Simulation summary

We ran HSE on Y at an interstitial site in diamond cubic Si (net spin 1 μB at charge +2 and 2 μB at charge +1) (remark: the spin is unsure) and found that its (+/2+) thermodynamic transition level above the valence band edge is 0.61 eV and its (+/2+) thermodynamic transition level below the conduction band edge is 0.53 eV.
When WOCl* → WO* + Cl* on the Si-terminated tetragonal WSi₂(112) surface is calculated with rev-vdW-DF2, the W-Cl bond length in the transition state (breaking bond) is 3.04 Å, the absolute value of the transition-state imaginary frequency, frozen slab is 37 cm-1, the Bader charge on the adsorbate in the transition state (net) is -1.50 e and the ΔE_ZPE‡ for the forward reaction is -0.01 eV.
We ran r²SCAN on the Cu-In pair (Cu on Ag's site and In on Ag's site) in Ag (Fm-3m) (108-site supercell, 2.87 Å apart, on lattice sites 2.90 Å apart, sharing 4 host neighbours) and found that its excess relaxation volume of the pair over the two separated defects combined is 0.7 Å^3, its max. displacement of a matrix atom is 0.05 Å, its q_Bader(Cu) is 0.07 e, its nearest Cu–Ag separation is 2.83 Å, its Cu off-site displacement is 0.02 Å and its q_Bader(In) is 0.46 e.
When an intermediate of the gas-phase ligand exchange Al(CH3)2Cl + Al(C2H5)3 → Al(C2H5)(CH3)2 + Al(C2H5)2Cl (singlet, with both the old and the new bonds) is calculated with ωB97X-D3(BJ), the ΔS with respect to the free reactants at 298 K and 1 bar is -199.7 J/(mol K), the Al–H bond length (additional bond between the reactants) is 2.04 Å, the Mayer bond order of the additional Al–H bond between the two reactants is 0.13 and the total Hirshfeld charge of the reactant 1 fragment is -0.03 e.